Simulation summary

formula, symmetry, theory, result
tetragonal Rb2NaUF8, I-4m2, HSE, sizes of the largest moments within atomic spheres (U) 0.88 μB
monoclinic KNaNb2O6, Pm, r²SCAN, theoretical least direct gap 2.82 eV
monoclinic Cs3Y2PuSe6, C2/m, r2SCAN+rVV10, mean electron mass 16.00 electron masses
orthorhombic CaHfCu10, Pmmm, r²SCAN, absorption of a small sphere in water (400 to 700 nm) 25 μm²/μm³; absorption of a small sphere in water (700 to 1350 nm) 3.4 μm²/μm³
trigonal La3Al2MoO9, P-3m1, r2SCAN+U shifted to the HSE06 gap, theoretical onset above band gap 0.64 eV; onset of direct absorption at 10 per μm 2.84 eV; direct absorption at 589 nm 0.029 per μm; efficiency of an ideal solar cell 0.5 μm thick by direct absorption 11.4 %
cubic RbNa4Ag3F12, Im-3, r²SCAN, "electrons per atom (filled shells, Rb 4p) 6.0; band centre from the Fermi level (filled shells, Rb 4p) -8.64 eV; electrons per atom (filled shells, Ag 4d) 9.0; band centre from the Fermi level (filled shells, Ag 4d) -3.38 eV; electrons per atom (filled shells, F 2p) 5.6; band centre from the Fermi level (filled shells, F 2p) -3.23 eV"
tetragonal SrMgZnIn2, I4mm, r²SCAN, theoretical band gap 0.00 eV
PbPaCl6, C2/m, r2SCAN+rVV10, energy above hull 54 meV/atom; cohesive energy 4.16 eV/atom; density 4.33 g/cm³; formation energy with spin-orbit coupling -1.888 eV/atom
tetragonal Sr3Ca12La, P4/mmm, r²SCAN, field gradient Vzz (La) 2.73 ×10²¹ V/m²; field gradient's asymmetry (La) 0.00; quadrupole coupling size (La) 13.6 MHz; highest NQR line (La) 2.91 MHz
tetragonal Nb5W4Mn, P4/mmm, r²SCAN, mean Bader charge (Nb) 0.65 e; mean Bader charge (W) -0.71 e; mean Bader charge (Mn) -0.43 e
tetragonal Y2SnGe2, P4/mbm, r²SCAN, unscreened plasma energy of free electrons 3.68 eV; least unscreened plasma energy over polarisations 3.52 eV; lowest plasmon 14.96 eV; plasmonic quality −ε1/ε2 at 633 nm 0.37; sunlight absorbed by an opaque piece 40 %; daylight through a 10 nm film 24 %
orthorhombic Mg2NiPdGa4, Amm2, r²SCAN, wavelength (dip in reflectance) 580 nm; reflectance (dip in reflectance) 53 %
Rb4Cd2PbGe, Amm2, HSE, theoretical least direct gap 0.63 eV; theoretical band gap with spin-orbit coupling 0.44 eV; theoretical least direct gap with spin-orbit coupling 0.57 eV
Fr3OsH7, Fmm2, r²SCAN, mean electron mass 0.38 electron masses
CaHg2TeO6, R-3, r²SCAN, theoretical band gap 1.31 eV
tetragonal NaBa4P3O, I4/mcm, r2SCAN+rVV10, energy of formation -1.53 eV per atom
tetragonal ZrV2Ga4, I4/mmm, r²SCAN, quadrupole coupling size (V) 5.24 MHz; highest NQR line (V) 1.12 MHz; field gradient Vzz (Ga) -5.65 ×10²¹ V/m²; field gradient's asymmetry (Ga) 0.38; quadrupole coupling size (Ga) 23.4 MHz; highest NQR line (Ga) 12.0 MHz
tetragonal LaAg2In2, I4/mmm, r²SCAN, density 7.85 g/cm³
monoclinic Sr2LaWO6, C2/m, r2SCAN+U, electron density of states mass 2.2 m_e; effective density of conduction states at 300 K 8.3e+19 per cm³; distance to the next conduction band of its spin 0.14 eV; hole mass 5.7 m_e; hole density of states mass 7.2 m_e; effective density of valence states at 300 K 4.8e+20 per cm³
tetragonal BaPd2P2, P4/mmm, r²SCAN, interband ε2 (0.5 eV) 15; interband ε2 (0.75 eV) 15; interband ε2 (1 eV) 13; interband ε2 (1.25 eV) 9.3; interband ε2 (1.5 eV) 8.0; interband ε2 (2 eV) 6.1
orthorhombic Sr3CaMnTi3O12, Pma2, r2SCAN+U, mean Bader charge (Sr) 1.62 e; mean Bader charge (Ca) 1.64 e; mean Bader charge (Mn) 2.02 e; mean Bader charge (Ti) 2.38 e; mean Bader charge (O) -1.30 e
orthorhombic CaMg6In6, Immm, r²SCAN, plasma frequency 4.80 eV; rms Fermi velocity 8.15 ×10⁵ m/s; resistivity times mean free path 18.5 ×10⁻¹⁶ Ω m²; lowest plasma frequency 4.06 eV; highest plasma frequency 5.13 eV; resistivity times mean free path along best axis 16.3 ×10⁻¹⁶ Ω m²
MnNp3N6, Cmc21, r²SCAN, volume 13.5 Å³ per atom
orthorhombic SrNi2In5, Immm, r²SCAN, elastic constant (C11) 112 GPa; elastic constant (C12) 45.9 GPa; elastic constant (C13) 31.0 GPa; elastic constant (C22) 121 GPa; elastic constant (C23) 57.2 GPa; elastic constant (C33) 99.1 GPa
monoclinic MgCd2Br6, C2/m, r2SCAN+rVV10, mean electron mass 0.34 electron masses
CoPtAl2, P4/mmm, r²SCAN, plasma frequency 6.21 eV; rms Fermi velocity 8.47 ×10⁵ m/s; resistivity times mean free path 11.1 ×10⁻¹⁶ Ω m²; lowest plasma frequency 5.42 eV; highest plasma frequency 6.57 eV; resistivity times mean free path along best axis 9.90 ×10⁻¹⁶ Ω m²
tetragonal Y2NpO6, P4_2/mnm, r²SCAN, electron density of states mass 3.2 m_e; effective density of conduction states at 300 K 1.5e+20 per cm³; distance to the next conduction band of its spin 0.03 eV; distance to the conduction bottom of the other spin 0.09 eV; hole density of states mass 27 m_e; effective density of valence states at 300 K 3.6e+21 per cm³
V13Fe2, P-1, r²SCAN, log moment slope with log volume 10.9; hydrostatic bulk modulus 160 GPa
hexagonal ZrFe3B2, P6/mmm, r²SCAN, log moment slope with log volume 2.92; hydrostatic bulk modulus 182 GPa
monoclinic Co4Ni2Pd3, C2/m, r²SCAN, nearest neighbours (Co–Co) 2.38 Å; nearest neighbours (Co–Ni) 2.46 Å; nearest neighbours (Ni–Pd) 2.50 Å
trigonal MgSc2S3, P-3m1, r²SCAN, states at the Fermi level per eV per atom of its element (Sc 3d) 0.92; states at the Fermi level per eV per atom of its element (S 3p) 0.031
tetragonal Ba2AgO2F2, I4/mmm, r²SCAN, plasma frequency 3.11 eV; rms Fermi velocity 8.87 ×10⁵ m/s; resistivity times mean free path 44.9 ×10⁻¹⁶ Ω m²; lowest plasma frequency 0.01 eV; highest plasma frequency 3.81 eV; resistivity times mean free path along best axis 29.9 ×10⁻¹⁶ Ω m²